Computed values

trigonal TiSi3C4 in P3m1 by GFN1-xTB (tight binding) -> atomic volume 11.3 Å³/atom
monoclinic CuAgHgSnSe2Te2 in C2 by r²SCAN -> mean density of states in a window of roughly ±0.2 eV centred on EF 0.080 states/eV per atom
hexagonal SrRhP in P63/mmc by GGA-PBEsol -> lowest optical phonon frequency at Γ (imaginary shown as negative) 71.30 cm-1
hexagonal MgRhAl in P-62m by optB88-vdW -> computed band gap Eg 0.00 eV
orthorhombic Nb3Ti2Mo in Amm2 by GGA-PBEsol -> atomic volume 16.7 Å³/atom
tetragonal Cd3ZnTe4 in P-4m2 by Stillinger-Weber (force field) -> atomic volume 32.5 Å³/atom
SnGe3O8 in Cmmm by GGA-PBEsol -> Debye characteristic temperature from elastic data 654.6 K
monoclinic Rb2Ra2SO2 in C2/m by HSE -> maximum zone-centre vibrational frequency of the computational cell 333.2 cm-1, E_mix (ref. Rb2Ra2O3 and Rb2Ra2S3, both C2/m) -9.768 meV/atom
trigonal LuIn2GaN4 in P3m1 by LAK -> atomic volume 15.4 Å³/atom
orthorhombic Ta2Nb2AsN3 in Pmm2, -1.6% biaxial strain in the (001) plane by BEEF-vdW -> atomic volume 12.4 Å³/atom
monoclinic Cd2SiGeP2Bi2 in C2 by GGA-PBEsol -> bulk modulus 52 GPa
trigonal AlSc4InN6 in P3m1 by r²SCAN -> lowest optical phonon frequency at Γ (imaginary shown as negative) 91.56 cm-1, direction-averaged lattice contribution to the thermal conductivity at 300 K 9.024 W/(m·K), lattice contribution to the thermal conductivity normal to the c axis at 300 K 9.998 W/(m·K), isotopically pure lattice thermal conductivity κ_pure at 300 K, averaged over x, y and z 9.029 W/(m·K)